DFT results

compound  symmetry  case  functional  remark  result
monoclinic gallium oxide  -  Mn dopant on a Ga site, octahedral Ga site, neutral, 4 unpaired electrons, 1e20 defects/cm³  PBEsol (partly with r2SCAN force constants) + T-matrix and Boltzmann transport  the same calculation in r2SCAN missed its lab check; leaves out scattering by the defect's spin or reorientation  mean phonon-defect scattering rate (1.5 THz) 1.5 ns⁻¹; mean phonon-defect scattering rate (2 THz) 5.4 ns⁻¹; mean phonon-defect scattering rate (3 THz) 12 ns⁻¹; mean phonon-defect scattering rate (4 THz) 18 ns⁻¹; mean phonon-defect scattering rate (6 THz) 22 ns⁻¹
wurtzite AlN  P63mc  Ti on Al's site, charge -1, 2 unpaired electrons, no free-carrier scattering, 1e20 defects/cm³  HSE06 (partly with r2SCAN force constants) + T-matrix and Boltzmann transport  the same calculation in r2SCAN missed its lab check on dopants that give free carriers; the defect's scattering is probably a little low; leaves out scattering by the defect's spin or reorientation  mean phonon-defect scattering rate (2 THz) 1.1 ns⁻¹; mean phonon-defect scattering rate (3 THz) 45 ns⁻¹; mean phonon-defect scattering rate (4 THz) 74 ns⁻¹; mean phonon-defect scattering rate (6 THz) 160 ns⁻¹; mean phonon-defect scattering rate (8 THz) 96 ns⁻¹; mean phonon-defect scattering rate (12 THz) 90 ns⁻¹
wurtzite gallium nitride  P63mc  Co dopant on a Ga site, charge +2, no free-carrier scattering, 1e20 defects/cm³  r2SCAN + T-matrix and Boltzmann transport  this method missed its lab check on dopants that give free carriers; the defect's scattering is probably a little low; the change in the bonds probably reaches beyond the atoms calculated  mean phonon-defect scattering rate (1 THz) 0.0086 ns⁻¹; mean phonon-defect scattering rate (1.5 THz) 0.056 ns⁻¹; mean phonon-defect scattering rate (2 THz) 0.23 ns⁻¹; mean phonon-defect scattering rate (3 THz) 2.0 ns⁻¹; mean phonon-defect scattering rate (4 THz) 11 ns⁻¹; mean phonon-defect scattering rate (6 THz) 53 ns⁻¹
wurtzite indium nitride  -  Mo dopant on an In site, charge +3, no free-carrier scattering, 1e20 defects/cm³  PBEsol (partly with r2SCAN force constants) + T-matrix and Boltzmann transport  the same calculation in r2SCAN missed its lab check on dopants that give free carriers; the defect's scattering is probably a little low; the change in the bonds probably reaches beyond the atoms calculated; from a small supercell, whose images affect the defect strongly; the host's gap nearly or wholly closes in this functional  mean phonon-defect scattering rate (0.5 THz) 0.025 ns⁻¹; mean phonon-defect scattering rate (1 THz) 0.43 ns⁻¹; mean phonon-defect scattering rate (1.5 THz) 2.7 ns⁻¹; mean phonon-defect scattering rate (2 THz) 11 ns⁻¹; mean phonon-defect scattering rate (3 THz) 66 ns⁻¹; mean phonon-defect scattering rate (4 THz) 86 ns⁻¹
4H-silicon carbide  -  Ir dopant on a C site, 4H polytype, quasi-cubic (k) C site, charge -1, Ir relaxed off the site, no free-carrier scattering, 1e20 defects/cm³  r2SCAN + T-matrix and Boltzmann transport  this method missed its lab check on dopants that give free carriers; the defect's scattering is probably a little low  mean phonon-defect scattering rate (2 THz) 6.6 ns⁻¹; mean phonon-defect scattering rate (3 THz) 200 ns⁻¹; mean phonon-defect scattering rate (4 THz) 590 ns⁻¹; mean phonon-defect scattering rate (6 THz) 94 ns⁻¹; mean phonon-defect scattering rate (8 THz) 110 ns⁻¹; mean phonon-defect scattering rate (12 THz) 130 ns⁻¹
rutile tin dioxide  -  Ni in an interstitial position, charge +2, 2 unpaired electrons, no free-carrier scattering, 1e20 defects/cm³  PBEsol (partly with r2SCAN force constants) + T-matrix and Boltzmann transport  the same calculation in r2SCAN missed its lab check on dopants that give free carriers; the defect's scattering is probably a little low; leaves out scattering by the defect's spin or reorientation  mean phonon-defect scattering rate (1.5 THz) 2.3 ns⁻¹; mean phonon-defect scattering rate (2 THz) 9.5 ns⁻¹; mean phonon-defect scattering rate (3 THz) 75 ns⁻¹; mean phonon-defect scattering rate (4 THz) 89 ns⁻¹; mean phonon-defect scattering rate (6 THz) 110 ns⁻¹; mean phonon-defect scattering rate (8 THz) 140 ns⁻¹
indium gallium zinc oxide (ZnInGaO4)  R3m  Gd dopant on a Zn site, ordered model, charge +1, no free-carrier scattering, 1e20 defects/cm³  r2SCAN + T-matrix and Boltzmann transport  this method missed its lab check on dopants that give free carriers; the defect's scattering is probably a little low; the real, disordered material conducts heat much less well  mean phonon-defect scattering rate (0.5 THz) 0.12 ns⁻¹; mean phonon-defect scattering rate (1 THz) 2.9 ns⁻¹; mean phonon-defect scattering rate (1.5 THz) 46 ns⁻¹; mean phonon-defect scattering rate (2 THz) 160 ns⁻¹; mean phonon-defect scattering rate (3 THz) 69 ns⁻¹; mean phonon-defect scattering rate (4 THz) 51 ns⁻¹
C  Fd-3m  interstitial Li, neutral, 1 unpaired electron, 1e20 defects/cm³  PBEsol (partly with r2SCAN force constants) + T-matrix and Boltzmann transport  the same calculation in r2SCAN missed its lab check; leaves out scattering by the defect's spin or reorientation; from a small supercell, whose images affect the defect strongly  mean phonon-defect scattering rate (4 THz) 0.18 ns⁻¹; mean phonon-defect scattering rate (6 THz) 1.0 ns⁻¹; mean phonon-defect scattering rate (8 THz) 4.0 ns⁻¹; mean phonon-defect scattering rate (12 THz) 45 ns⁻¹; mean phonon-defect scattering rate (16 THz) 100 ns⁻¹; mean phonon-defect scattering rate (24 THz) 100 ns⁻¹